Computed values

We ran GFN1-xTB (tight binding) on Al4P2AsSb (Cm) (remark: without LO-TO splitting) and found that its maximum zone-center phonon frequency (no LO-TO splitting) is 415 1/cm.